## β-Si3N4, carbon–carbon defect pair (C_N–C_Si), net charge +1, on the nitrogen lattice site with 3 N–Si bonds of 1.73 Å
r²SCAN results
remark: such values missed their lab check
initial-state shift in N 1s core-electron binding energy (ΔCEBE) from its perfect-crystal value, for a single atom 3.5 Å from the defect center: 0.40 eV
initial-state shift in N 1s core-electron binding energy (ΔCEBE) from its perfect-crystal value, for a single atom 3.7 Å from the defect center: 0.50 eV
initial-state shift in N 1s core-electron binding energy (ΔCEBE) from its perfect-crystal value, for a single atom 4.2 Å from the defect center: 0.77 eV

## hexagonal GaN, antimony substituting for gallium (Sb_Ga), in the q = 0 charge state
r²SCAN results
remark: such values missed their lab check
initial-state EB(defective) − EB(pristine) for N 1s, averaged over 3 atoms 2.1 Å from the defect center: 0.35 eV
initial-state shift in N 1s core-electron binding energy (ΔCEBE) from its perfect-crystal value, for a single atom 2.7 Å from the defect center: -1.22 eV
initial-state EB(defective) − EB(pristine) for N 1s, averaged over 3 atoms 5.0 Å from the defect center: -0.51 eV